First-principles data

Pd₂Se₃ in P2₁/m, no spin; r²SCAN+rVV10; density ρ: 6.30 g/cm³; crystal binding energy relative to isolated atoms: 3.69 eV per atom
Nb₂CoAl₃ in P4₃32; r²SCAN; density ρ: 6.12 g/cm³; energy relative to competing phases: -37 meV per atom; crystal binding energy relative to isolated atoms: 5.22 eV per atom; D(EF): 0.54 per eV per atom
BaPd₅Si in P4/mmm; r²SCAN; density ρ: 9.25 g/cm³; energy relative to competing phases: 169 meV per atom; crystal binding energy relative to isolated atoms: 4.34 eV per atom; D(EF): 0.18 per eV per atom
Cs₂LiSbBr₆ in Fm-3m; r²SCAN+rVV10; density ρ: 4.37 g/cm³; energy relative to competing phases: 8 meV per atom; crystal binding energy relative to isolated atoms: 2.96 eV per atom
Ni₇Al in Fm-3m; r²SCAN; density ρ: 8.45 g/cm³; energy relative to competing phases: 23 meV per atom; crystal binding energy relative to isolated atoms: 4.71 eV per atom; D(EF): 1.03 per eV per atom
PtTa16Mo7O48 in Cm; r²SCAN+U; density ρ: 8.76 g/cm³; energy relative to competing phases: 188 meV per atom
PtMoO₄ in I-4; r²SCAN+U; density ρ: 6.20 g/cm³
GeSeS in Pc; r²SCAN+D4; density ρ: 3.84 g/cm³; energy relative to competing phases: 15 meV per atom [experiment: GeSeS (α): density 4 g/cm³]
HfTe₅ in Cmcm; r²SCAN+D4; density ρ: 6.62 g/cm³; energy relative to competing phases: -13 meV per atom; D(EF): 0.03 per eV per atom [experiment: density 6.858 g/cm³ (X-ray lattice constants)]
NiCu2Sn3 in R-3c; r²SCAN; density ρ: 8.36 g/cm³; energy relative to competing phases: 12 meV per atom; crystal binding energy relative to isolated atoms: 3.74 eV per atom; D(EF): 0.33 per eV per atom
ScSe3 in P21/m; rev-vdW-DF2; density ρ: 5.05 g/cm³; energy relative to competing phases: 112 meV per atom; D(EF): 0.48 per eV per atom
Ca2Al2Ge2Te in P63mc; r²SCAN; density ρ: 3.93 g/cm³; energy relative to competing phases: 55 meV per atom; crystal binding energy relative to isolated atoms: 3.89 eV per atom
LiTa3Os4 in Im-3m; r²SCAN; density ρ: 17.91 g/cm³; energy relative to competing phases: 72 meV per atom; crystal binding energy relative to isolated atoms: 7.57 eV per atom; D(EF): 0.22 per eV per atom
InSe in Pnnm; r²SCAN+rVV10; density ρ: 6.07 g/cm³; energy relative to competing phases: 16 meV per atom; crystal binding energy relative to isolated atoms: 3.30 eV per atom [experiment: InSe (phase not stated): density 5.55 g/cm³]
K2Cr3S6 in C2/m; r²SCAN; density ρ: 2.99 g/cm³; energy relative to competing phases: 18 meV per atom; crystal binding energy relative to isolated atoms: 3.88 eV per atom; D(EF): 0.43 per eV per atom
Li₂CdSnTe₄ in Pmn2₁; r²SCAN+rVV10; density ρ: 4.82 g/cm³; energy relative to competing phases: 4 meV per atom; crystal binding energy relative to isolated atoms: 2.90 eV per atom